DFT results

- trigonal MgCdZnS<sub>3</sub> (P3m1): MACE-MPA-0 (machine-learned potential) lowest optical phonon frequency at Γ (imaginary shown as negative) 49.19 1/cm
- trigonal CrB<sub>2</sub>O<sub>4</sub>F (P3<sub>2</sub>): PBE+U lattice parameter along the a axis 6.230 Å, unit-cell parameter c 6.524 Å